Calculated properties

crystal; space group; case; expt.; functional; result
Sn2GeSi; Pmm2; +1.5% equibiaxial strain in (100); -; PBEsol; cell volume per atom 28.2 Å^3/atom
Hg2SSe; P3m1; -1% equibiaxial strain in (0001); -; Stillinger-Weber (force field); cell volume per atom 26.3 Å^3/atom
BaSrTi2O6 (BST50); P4/mmm; -; Ba0.5Sr0.5TiO3 (alloy, Pm-3m): optical gap 3.05 eV (film, spin-coated at 5500 rpm on Si(100), annealed 850 C, reflectance Tauc plot); HSE06; calculated energy gap 3.08 eV
Ba2MgF6; P-3m1; -; -; HSE06@PBE; calculated direct band gap 7.574 eV